{"formula": "monoclinic Ba₂Sr₂Hg₃Ga", "sg": "Pm", "case": "superlattice with a 2 + 2 repeat", "xc": "PET-OMat-S (machine-learned potential)", "bulk modulus [GPa]": 22}
{"formula": "tetragonal Pt₂Al", "sg": "I4/mmm", "xc": "optPBE-vdW", "bulk modulus [GPa]": 192}
{"formula": "monoclinic MoFe₃Co", "sg": "Cm", "xc": "MACE-MPA-0 (machine-learned potential)", "bulk modulus [GPa]": 197}
{"formula": "cubic ordered RuSi₀.₅Ge₀.₅", "sg": "Fm3̄m", "case": "superlattice with a 1 + 1 repeat", "xc": "LDA", "bulk modulus [GPa]": 272}
{"formula": "tetragonal NbZnCd₂", "sg": "P4/mmm", "xc": "PET-OMat-S (machine-learned potential)", "bulk modulus [GPa]": 98}
{"formula": "tetragonal MnCu₄ZnIn₂", "sg": "P4/mmm", "xc": "MACE-MPA-0 (machine-learned potential)", "remark": "doubtful: it relaxed to a cell whose proportions differ from the given one's by over 8%", "bulk modulus [GPa]": 104}
{"formula": "tetragonal TiV₃", "sg": "P4/nmm", "xc": "PET-MAD-S 1.6 (machine-learned potential)", "bulk modulus [GPa]": 113}
{"formula": "tetragonal LiPdCu₆", "sg": "P4/mmm", "case": "superlattice with a 1 + 1 repeat", "xc": "MACE-MPA-0 (machine-learned potential)", "bulk modulus [GPa]": 114}
{"formula": "monoclinic V₂Rh", "sg": "C2/m", "xc": "PBEsol", "bulk modulus [GPa]": 231}
{"formula": "In3Ga3As2Sb4", "sg": "C222", "case": "1 + 1 superlattice", "xc": "MACE-MPA-0 (machine-learned potential)", "bulk modulus [GPa]": 49}
{"formula": "orthorhombic AgAu", "sg": "Pbcm", "case": "superlattice with a 2 + 2 repeat", "xc": "SevenNet-l3i5 (machine-learned potential)", "bulk modulus [GPa]": 112}
{"formula": "tetragonal Fe₂PtPdSiGe", "sg": "P4mm", "case": "superlattice with a 1 + 1 repeat", "xc": "PET-OMat-S (machine-learned potential)", "bulk modulus [GPa]": 167}